formula & system & method & remark & highest harmonic wavenumber of H [cm-1] & Bader charge of H [e] \\
\hline
an O vacancy holding one H in amorphous In2O3 (in cells of 150 atoms) & charge +1, with H bonded to In at 1.89 Å, In at 2.09 Å, and 2.66 Å from the nearest O & r²SCAN & a learned potential made the glass; this method's wavenumbers just missed their lab check & 1382 & -0.49 \\
O vacancy filled by one H in amorphous Al-Sn-Zn oxide, Al:Sn:Zn atomic ratio 1:2:4 & charge -1, with H bonded to Zn at 1.76 Å, Sn at 1.89 Å, and 2.53 Å from the nearest O & r²SCAN & a learned potential made the glass; this method's wavenumbers just missed their lab check & 1300 & -0.45 \\
single H trapped at an O vacancy in amorphous In–Ta–O with an In:Ta cation ratio of 5:1 & charge +1, with H bonded to In at 1.98 Å, Ta at 2.14 Å, In at 2.30 Å, and 2.66 Å from the nearest O & r²SCAN & a learned potential made the glass; this method's wavenumbers just missed their lab check & 1258 & -0.53 \\
an O vacancy holding one H in amorphous In-Hf oxide (In:Hf = 5:1) & charge -1, with H bonded to In at 1.83 Å, Hf at 2.09 Å, and 2.32 Å from the nearest O & r²SCAN & a learned potential made the glass; this method's wavenumbers just missed their lab check & 1571 & -0.53 \\
interstitial H in amorphous In-Si oxide (In:Si = 14:1) & charge -1, with H bonded to In at 1.87 Å, In at 1.98 Å, In at 2.04 Å, and 2.31 Å from the nearest O & r²SCAN & a learned potential made the glass; this method's wavenumbers just missed their lab check & 1516 & -0.48 \\